Calculated properties

We ran RPBE ΔSCF on r²SCAN+rVV10 geometries on a C atom (bonded to 3 H, and to Ru of the surface) of intact adsorbed CH3 on Ru(0001) slab with H adatoms in threefold fcc sites at full monolayer coverage (adsorption density 0.99 nm⁻²) (remark: not checked against measurements; at best metastable, as a reacted form is lower) and found that its core-level C 1s binding-energy shift (relative to C bonded to 4 H in gaseous CH4, after adding the adsorbate-free surface's work function) is -3.20 eV.

When a C atom (in C4H10N; bonded to N and 3 C) of the adsorbed product of the step SiH2(NHtBu)2 → SiH2(NHtBu)* + NHtBu* on bare TiN(100) (coverage 0.86 per nm²) is calculated with r²SCAN ΔSCF on r²SCAN+rVV10 geometries (remark: not checked against measurements; the program warned about the relaxation's electronic state; the product may have lower forms; the hole is probably overscreened in this small cell), the core-level C 1s binding-energy shift (relative to C bonded to N and 3 C in gaseous SiH2(NHtBu)2, after adding the adsorbate-free surface's work function) is -1.70 eV and the final-state (screening) part of the C 1s shift (relative to C bonded to N and 3 C in gaseous SiH2(NHtBu)2, after adding the adsorbate-free surface's work function) is -1.68 eV.

We ran PBEsol ΔSCF on r²SCAN+rVV10 geometries on a C atom (in C5H10O2; bonded to 3 H and C; one of 3 alike) of reacted tBuCOOH (turned into C6H13O2 (with CH3 from the slab, on Si)) on a-SiO2 with CH3 bonded to surface Si at 4.1 groups/nm² (adsorption density 0.69 nm⁻²) (remark: not checked against measurements; one small patch, and a learned potential made the glass; other products may be lower) and found that its core-level C 1s binding-energy shift (relative to C bonded to 3 H and C in gaseous tBuCOOH, a mean over 3 such atoms) is -1.18 eV.

We ran HSE06 ΔSCF on r²SCAN+rVV10 geometries on a C atom (in a molecule with no bond to the surface; bonded to 2 H, N and C; one of 3 alike) of intact adsorbed NEt3 on Si(100)-2×1 surface saturated with H–Si–Si–OH dimers, all oriented the same way within a row (adsorption density 0.85 nm⁻²) (remark: not checked against measurements; the surface is metastable, as it has a lower form) and found that its core-level C 1s binding-energy shift (relative to C bonded to 2 H, N and C in gaseous NEt3) is -0.54 eV.

When a C atom (in C4H13N2Si; bonded to 3 H and N; one of 4 alike) of the adsorbed product of the step SiH(NMe2)3 → SiH(NMe2)2* + NMe2* on bare m-HfO2(-111) surface (adsorption density 0.76 nm⁻²) is calculated with PBEsol ΔSCF on r²SCAN+rVV10 geometries (remark: not checked against measurements; the product may have lower forms), the core-level C 1s binding-energy shift (relative to C bonded to 3 H and N in gaseous SiH(NMe2)3) is 0.32 eV.

We ran r²SCAN ΔSCF on r²SCAN+rVV10 geometries on a C atom (in C2H5; bonded to 3 H and C) of reacted GaEt3 (split into C4H10ClGa (with Cl from the slab, on Cl) and C2H5 (on Ge)) on Si0.5Ge0.5(100)-(2×1) with the dangling bond of every dimer atom saturated by one Cl (adsorption density 0.82 nm⁻²) (remark: not checked against measurements; one random arrangement of the alloy; other products may be lower) and found that its core-level C 1s binding-energy shift (relative to C bonded to 3 H and C in gaseous GaEt3) is -0.55 eV, its initial-state part of the C 1s shift (relative to C bonded to 3 H and C in gaseous GaEt3) is 1.09 eV and its final-state (screening) part of the C 1s shift (relative to C bonded to 3 H and C in gaseous GaEt3) is -1.64 eV.

We ran RPBE ΔSCF on r²SCAN+rVV10 geometries on a C atom (in CH3; bonded to 3 H, and to Pt of the surface) of the adsorbed product of the step AlMe2(OiPr) → AlMe(OiPr)* + Me* on uncovered (111) face of platinum (adsorption density 0.94 nm⁻²) (remark: not checked against measurements; the program warned about the relaxation's electronic state; the product may have lower forms) and found that its core-level C 1s binding-energy shift (relative to C bonded to 3 H and Al in gaseous AlMe2(OiPr), after adding the adsorbate-free surface's work function) is -1.08 eV.

When a C atom (in CH3; bonded to 3 H, and to In of the surface) of the adsorbed product of the step AlMe3 → AlMe2* + Me* on bare InP (110) substrate (adsorption density 0.68 nm⁻²) is calculated with PBEsol ΔSCF on r²SCAN+rVV10 geometries (remark: not checked against measurements; the product may have lower forms), the core-level C 1s binding-energy shift (relative to C bonded to 3 H and Al in gaseous AlMe3) is -1.59 eV.

When a C atom (in C2H5Zn; bonded to 2 H, C and Zn) of the adsorbed product of the step O-H* + ZnEt2 → O-ZnEt* + C2H6 on GaN(0001) with H2O adsorbed on a quarter of the first-layer Ga atoms and OH on all the others (adsorption density 0.95 nm⁻²) is calculated with HSE06 ΔSCF on r²SCAN+rVV10 geometries (remark: not checked against measurements; the slab has an unscreened polarization field; the surface is metastable, as it has a lower form; the product may have lower forms), the core-level C 1s binding-energy shift (relative to C bonded to 2 H, C and Zn in gaseous ZnEt2) is -1.47 eV.

We ran r²SCAN ΔSCF on r²SCAN+rVV10 geometries on a C atom (bonded to H and 2 C, and to Al of the surface) of intact adsorbed MgCp2 on amorphous Al2O3 with 7.2 F per nm² (coverage 0.90 per nm²) (remark: not checked against measurements; one small patch, and a learned potential made the glass; the surface is metastable, as it has a lower form; partly dissociated, with a bond stretched by over 18%; a bond of the surface opens) and found that its core-level C 1s binding-energy shift (relative to C bonded to H, 2 C and Mg in gaseous MgCp2) is 0.89 eV, its initial-state part of the C 1s shift (relative to C bonded to H, 2 C and Mg in gaseous MgCp2) is 1.56 eV and its final-state (screening) part of the C 1s shift (relative to C bonded to H, 2 C and Mg in gaseous MgCp2) is -0.67 eV.

When an added C atom (bonded to 1 C at 1.37 Å and 2 Si at 1.77 to 1.79 Å; 6.8 Å into the 4H-SiC from the interface at the Si face (0001) of 4H-SiC) at interstitial C (charge 0; spin moment 2 μB; 6.8 Å into the 4H-SiC from the interface at the Si face (0001) of 4H-SiC) in a stack of SiO2/4H-SiC stack with (0001) and (000-1) interfaces is calculated with PBEsol ΔSCF on HSE06 geometries (remark: atoms' shifts narrowly missed their lab check; one small model of the interface; the mean of any spin-split line), the core-level C 1s binding-energy shift (relative to the mean line inside the 4H-SiC without the defect) is -0.47 eV.

When a C atom (in C4H10Al; bonded to 3 H and C; one of 2 alike) of reacted AlEt3 (split into C4H10AlF (with F from the slab, on F) and C2H5 (on Si)) on β-Si3N4(0001) with 6.0 F and 6.0 NH per nm² (adsorption density 0.67 nm⁻²) is calculated with r²SCAN ΔSCF on r²SCAN+rVV10 geometries (remark: not checked against measurements; other products may be lower), the core-level C 1s binding-energy shift (relative to C bonded to 3 H and C in gaseous AlEt3) is -0.53 eV, the initial-state part of the C 1s shift (relative to C bonded to 3 H and C in gaseous AlEt3) is 0.12 eV and the final-state (screening) part of the C 1s shift (relative to C bonded to 3 H and C in gaseous AlEt3) is -0.65 eV.

When a C atom (bonded to 3 H and N; one of 2 alike) of intact adsorbed HNMe2 on bare Ge(100) in the p(2×2) buckled-dimer reconstruction (adsorption density 0.78 nm⁻²) is calculated with HSE06 ΔSCF on r²SCAN+rVV10 geometries (remark: not checked against measurements), the core-level C 1s binding-energy shift (relative to C bonded to 3 H and N in gaseous HNMe2) is -0.30 eV.

When a C atom (in C2H6In; bonded to 3 H and In; one of 2 alike) of the adsorbed product of the step O-H* + InMe3 → O-InMe2* + CH4 on hydroxylated monoclinic ZrO2(-111), with 2.3 terminal OH, 2.3 bridging OH and 2.3 H2O per nm² (coverage 0.75 per nm²) is calculated with HSE06 ΔSCF on r²SCAN+rVV10 geometries (remark: not checked against measurements; the product may have lower forms), the core-level C 1s binding-energy shift (relative to C bonded to 3 H and In in gaseous InMe3) is -0.58 eV.

When a C atom (bonded to H, 2 C and Ir; one of 5 alike) of intact adsorbed (1,3-cyclohexadiene)(methylcyclopentadienyl)iridium on uncovered (111) face of copper (adsorption density 0.67 nm⁻²) is calculated with r²SCAN ΔSCF on r²SCAN+rVV10 geometries (remark: not checked against measurements; partly dissociated, with a bond stretched by over 18%), the core-level C 1s binding-energy shift (relative to C bonded to H, 2 C and Ir in gaseous Ir(MeCp)(chd), a mean over 5 such atoms, after adding the adsorbate-free surface's work function) is -0.79 eV, the initial-state part of the C 1s shift (relative to C bonded to H, 2 C and Ir in gaseous Ir(MeCp)(chd), a mean over 5 such atoms, after adding the adsorbate-free surface's work function) is 1.52 eV and the final-state (screening) part of the C 1s shift (relative to C bonded to H, 2 C and Ir in gaseous Ir(MeCp)(chd), a mean over 5 such atoms, after adding the adsorbate-free surface's work function) is -2.31 eV.

We ran r²SCAN ΔSCF on r²SCAN+rVV10 geometries on a C atom (bonded to H and 2 C, and to 2 Co of the surface) of intact adsorbed MgCp2 on uncovered (0001) face of cobalt (adsorption density 1.19 nm⁻²) (remark: not checked against measurements; partly dissociated, with a bond stretched by over 18%; at best metastable, as a reacted form is lower) and found that its core-level C 1s binding-energy shift (relative to C bonded to H, 2 C and Mg in gaseous MgCp2, after adding the adsorbate-free surface's work function) is -0.32 eV, its initial-state part of the C 1s shift (relative to C bonded to H, 2 C and Mg in gaseous MgCp2, after adding the adsorbate-free surface's work function) is 2.32 eV and its final-state (screening) part of the C 1s shift (relative to C bonded to H, 2 C and Mg in gaseous MgCp2, after adding the adsorbate-free surface's work function) is -2.64 eV.